Computed values

Task: estimate the r2SCAN+rVV10 result for tetragonal FrNaCdSe2 in I-4m2.
Answer: hole eff. mass (ab plane) 2.7 m0 and hole effective mass along c 0.54 m0

Q: What does r2SCAN+rVV10 shifted to the HSE06 gap give for Tl6TeS2 in P31m?
A: The calculated absorption onset energy minus bandgap is 0.20 eV, the lowest photon energy with direct absorption coefficient α_dir ≥ 10 μm⁻¹ is 1.77 eV, the direct absorption coefficient at 589 nm is 34 per μm and the ideal solar cell efficiency for a 0.5 μm thick absorber with direct absorption only is 26.6 %.

Task: estimate the r²SCAN result for monoclinic hafnium disulphide in P21/m.
Answer: K/G 1.98, P-wave velocity V_P 4.63 km s⁻¹, transverse acoustic velocity 2.54 km s⁻¹, average elastic wave velocity v_m 2.84 km s⁻¹, θ_Debye 311 K and minimum phonon thermal conductivity 0.73 W/(m K)

Task: estimate the r²SCAN result for orthorhombic Gd3OsO7 in Amm2.
Answer: density 8.79 g/cm³